CaAgP (space group P2_1/m, No. 11) / r2SCAN / second-order elastic constant C46: 0.7 GPa
YMn2Si2C (space group P4/mmm, No. 123) / r2SCAN / second-order elastic constant C11: 278 GPa / second-order elastic constant C12: 49.1 GPa / second-order elastic constant C13: 51.1 GPa / second-order elastic constant C33: 260 GPa / second-order elastic constant C44: 82.5 GPa / second-order elastic constant C66: 93.9 GPa
Ru3GaAl2 (space group Cmmm, No. 65) / r2SCAN / second-order elastic constant C11: 388 GPa / second-order elastic constant C12: 119 GPa / second-order elastic constant C13: 165 GPa / second-order elastic constant C22: 389 GPa / second-order elastic constant C23: 165 GPa / second-order elastic constant C33: 343 GPa
BaCa2Zn6 (space group P6/mmm, No. 191) / r2SCAN / second-order elastic constant C11: 75.5 GPa / second-order elastic constant C12: 34.7 GPa / second-order elastic constant C13: 30.2 GPa / second-order elastic constant C33: 34.3 GPa / second-order elastic constant C44: 15.2 GPa
ZrCo2Zn (space group Fm-3m, No. 225) / r2SCAN / second-order elastic constant C11: 201 GPa / second-order elastic constant C12: 95.1 GPa / second-order elastic constant C44: 82.0 GPa
C7H11NO4S (space group P-1, No. 2) / r²SCAN+rVV10 / second-order elastic constant C24: 2.1 GPa / second-order elastic constant C25: -0.6 GPa / second-order elastic constant C26: 6.8 GPa / second-order elastic constant C34: -3.7 GPa / second-order elastic constant C35: 0.9 GPa / second-order elastic constant C36: 3.0 GPa
Ti2Au2Ga (space group Cmmm) / r2SCAN (remark: elastically unstable) / second-order elastic constant C44: -23.1 GPa / second-order elastic constant C55: 37.3 GPa / second-order elastic constant C66: 65.0 GPa
Zn2SnSb2 (space group I4cm, No. 108) / r²SCAN+rVV10 / second-order elastic constant C11: 94.8 GPa / second-order elastic constant C12: 28.5 GPa / second-order elastic constant C13: 39.4 GPa / second-order elastic constant C33: 75.5 GPa / second-order elastic constant C44: 22.1 GPa / second-order elastic constant C66: 29.0 GPa
HoRhGe (space group Pnma, No. 62) / r2SCAN / second-order elastic constant C11: 208 GPa / second-order elastic constant C12: 73.5 GPa / second-order elastic constant C13: 93.1 GPa / second-order elastic constant C22: 220 GPa / second-order elastic constant C23: 121 GPa / second-order elastic constant C33: 187 GPa
La2MgIn (space group P4/mmm, No. 123) / r2SCAN / second-order elastic constant C11: 85.4 GPa / second-order elastic constant C12: 3.4 GPa / second-order elastic constant C13: 37.8 GPa / second-order elastic constant C33: 53.8 GPa / second-order elastic constant C44: 38.2 GPa / second-order elastic constant C66: 8.7 GPa
Rh4Zn2GaSi (space group P4/mmm, No. 123) / r2SCAN / second-order elastic constant C11: 353 GPa / second-order elastic constant C12: 156 GPa / second-order elastic constant C13: 159 GPa / second-order elastic constant C33: 341 GPa / second-order elastic constant C44: 96.6 GPa / second-order elastic constant C66: 95.6 GPa
Fe2Pd8In (space group C2/m, No. 12) / r2SCAN / second-order elastic constant C44: 73.3 GPa / second-order elastic constant C55: 37.3 GPa / second-order elastic constant C66: 77.4 GPa / second-order elastic constant C15: -16.7 GPa / second-order elastic constant C25: 6.1 GPa / second-order elastic constant C35: 14.9 GPa